Calculated properties

NH2* on F-precovered Ru(0001), 11.8 F nm⁻², 1.02 nm² cell
functional: rev-vdW-DF2
total net Bader charge summed over the adsorbate atoms: -0.08 e
adsorption-induced work function shift Δφ: -0.36 eV
harmonic ν_max of the adsorbate: 3256 cm^-1

H2O adsorbed on Rh(111) precovered with 3.0 CH2CHCH2 per nm², 1.01 nm² cell
functional: rev-vdW-DF2
total net Bader charge summed over the adsorbate atoms: -0.06 e
adsorption-induced work function shift Δφ: 0.26 eV
harmonic ν_max of the adsorbate: 3707 cm^-1

Ir(EtCp)(cod) adsorbed on Ir(111) precovered with 3.7 CO per nm², 1.61 nm² cell, cod: 1,5-cyclooctadiene
functional: rev-vdW-DF2
total net Bader charge summed over the adsorbate atoms: 0.34 e
adsorption-induced work function shift Δφ: -1.14 eV
harmonic ν_max of the adsorbate: 3167 cm^-1

Al(C2H5)3 adsorbed on (110)-oriented IrAl with Al/Ir termination after predeposition of 15.6 Ir atoms/nm², 1.02 nm² cell
functional: rev-vdW-DF2
remark: a bond is so stretched that an adsorbate may be little more than its pieces; an adsorbed state may be short-lived; it may split as it lands
total net Bader charge summed over the adsorbate atoms: 1.10 e
adsorption-induced work function shift Δφ: -1.06 eV
harmonic ν_max of the adsorbate: 2993 cm^-1

CH3CHOH(ads) on Mo(110) with an initial acetylacetonate coverage of 2.3 per nm², 1.75 nm² cell, acac: acetylacetonate
functional: rev-vdW-DF2
remark: the layer has a lower arrangement that the search missed
total net Bader charge summed over the adsorbate atoms: -0.54 e
adsorption-induced work function shift Δφ: -0.23 eV
harmonic ν_max of the adsorbate: 3493 cm^-1

SiH2CH3 adsorbed on Si-terminated Mo3Si(110) precovered with 17.0 O per nm², 1.35 nm² cell
functional: rev-vdW-DF2
remark: the surface itself rearranges; the layer rearranges into a lower form than its reference; the layer has a lower arrangement that the search missed; the search may have missed a lower arrangement of the layer; may include a further rebuilding of the surface
total net Bader charge summed over the adsorbate atoms: 0.58 e
adsorption-induced work function shift Δφ: -0.47 eV
harmonic ν_max of the adsorbate: 3047 cm^-1

Al(hfac) adsorbed on Al/Cu-terminated η2-CuAl(001) (axes b < c < a), hfac: hexafluoroacetylacetonate
functional: rev-vdW-DF2
total net Bader charge summed over the adsorbate atoms: -1.45 e
ΔWF on adsorption, 1.48 nm² per adsorbate: 0.40 eV
harmonic ν_max of the adsorbate: 3105 cm^-1

Al(CH3)2 adsorbed on Al/Rh-terminated RhAl(110) precovered with 15.8 Al per nm², 1.01 nm² cell
functional: rev-vdW-DF2
total net Bader charge summed over the adsorbate atoms: -0.28 e
adsorption-induced work function shift Δφ: -0.37 eV
harmonic ν_max of the adsorbate: 3010 cm^-1

adsorbed Al(C2H5)3Cl on Al/Ru-terminated RuAl(110)
functional: rev-vdW-DF2
remark: a bond is so stretched that an adsorbate may be little more than its pieces; some starts fell apart, so it may be short-lived
total net Bader charge summed over the adsorbate atoms: -0.40 e
ΔWF on adsorption, 1.01 nm² per adsorbate: -0.18 eV
harmonic ν_max of the adsorbate: 3006 cm^-1

SiCl4 adsorbed on Ni/Si-terminated NiSi(111) precovered with 1.9 (EtCp) per nm², 1.54 nm² cell
functional: rev-vdW-DF2
total net Bader charge summed over the adsorbate atoms: -0.03 e
adsorption-induced work function shift Δφ: 0.05 eV
harmonic ν_max of the adsorbate: 589 cm^-1

SiH3SiH2 adsorbed on Si-terminated C54-TiSi2(111) precovered with 3.9 (Cp) per nm², 1.82 nm² cell
functional: rev-vdW-DF2
remark: the surface itself rearranges; the layer has a lower arrangement that the search missed
total net Bader charge summed over the adsorbate atoms: -0.10 e
adsorption-induced work function shift Δφ: -0.12 eV
harmonic ν_max of the adsorbate: 2200 cm^-1

Hf(NEtMe)4 adsorbed on hydroxylated β-Ga2O3(010), with 5.8 terminal OH and 5.8 bridging OH per nm², coverage 0.49 per nm², intact
functional: r²SCAN+rVV10
remark: at best metastable, as a reacted form is lower in r2SCAN+rVV10
q_ads (Bader, net): 0.15 e
adsorption-induced vacuum level shift: -0.11 eV